Simulation summary

| Compound | Space group | System | Theory | Result |
|---|---|---|---|---|
| Ti3Pt2NiSi3 | P3m1 | - | r²SCAN | cell length a 4.079 Å; cell parameter along the c axis 10.00 Å; volumetric mass density 7.798 g cm⁻³; average distance from each atom to its closest neighbor 2.459 Å; min. Ni–1NN distance 2.379 Å; longest Ni bond length in the first coordination shell 2.474 Å |
| Ir3Co4Ag | Cm | - | GGA-PBEsol | cell length a 9.788 Å; lattice parameter b 2.662 Å; cell parameter along the c axis 8.961 Å; volumetric mass density 15.02 g cm⁻³; average distance from each atom to its closest neighbor 2.483 Å; conventional unit cell angle β 119.4 degrees |
| Nb2In | I4/mmm | - | r²SCAN | cell length a 3.499 Å; cell parameter along the c axis 9.488 Å; volumetric mass density 8.597 g cm⁻³; average distance from each atom to its closest neighbor 2.873 Å |
| ScHfNO2 | I212121 | -1% biaxial strain in the (001) plane | HSE | cell length a 5.306 Å; lattice parameter b 5.614 Å; cell parameter along the c axis 8.058 Å; volumetric mass density 7.457 g cm⁻³; average distance from each atom to its closest neighbor 2.051 Å; min. Hf–1NN distance 2.022 Å |